Computed values

## Cd (10-10)/ML α-In2Se3 (tetrahedral In down)
r²SCAN+rVV10 results
vacuum level shift on adding the 2D layer: 1.35 eV

## Cd (10-10)/ML GaSe
r²SCAN+rVV10 results
vacuum level shift on adding the 2D layer: -0.0940 eV